1,3-dimethylimidazol-2-ylidene adsorbed on bare θ-TaN(0001), ending in Ta, coverage 1.12 per nm², intact; vdW-DF2 (remark: the surface is metastable, as it has a lower form); shortest bond from adsorbate N to surface Ta 2.14 Å